Calculated properties

Calculations on rhombohedral LiThNS in R-3m, rhombohedral with PET-MAD-S 1.6 (machine-learned potential) (remark: without LO-TO splitting) yield a maximum zone-center phonon frequency (no LO-TO splitting) of 544 1/cm.

Calculations on PdPtSn2S8 in P-1 (+2.4% biaxial strain in the (100) plane) with rVV10 yield an energy difference ΔE with respect to the unstrained lattice of 11.69 meV/atom and a mean in-plane normal stress in the tension-positive convention of 3.535 GPa.

With r²SCAN, we obtain for orthorhombic PbCd4Se5 in Imm2, orthorhombic an E_f of -0.68 eV per atom.

With r²SCAN, we obtain for tetragonal ordered Sn0.125Si0.875 in I-42m, tetragonal (at 2 GPa) a ΔV/V0 of -2.153 %.

Calculations on HfZrN2O in I4mm (at 3 GPa) with r²SCAN yield a lattice constant a of 3.973 Å, a c of 10.91 Å, a density ρ of 6.048 g cm⁻³, a nearest-neighbor distance averaged over all atoms of 2.015 Å, a smallest first-neighbour distance of oxygen of 1.934 Å and a longest O–X distance (X = first-shell neighbor) of 1.952 Å.

With PBEsol, we obtain for orthorhombic BaSrCdAs2 in Cmc21, orthorhombic an E_f of -0.99 eV per atom.

With PBEsol, we obtain for monoclinic NaLiZrSe3 in C2/m, monoclinic (-1.6% biaxial strain in the (001) plane) a min. optical phonon freq. at Γ (imag. as negative) of 57.25 1/cm.

With PBEsol, we obtain for monoclinic KBiO2 in C2/c, monoclinic (+3% biaxial strain in the (010) plane, other dimensions held) an energy difference ΔE with respect to the unstrained lattice of 11.16 meV/atom and a mean in-plane normal stress in the tension-positive convention of 2.953 GPa.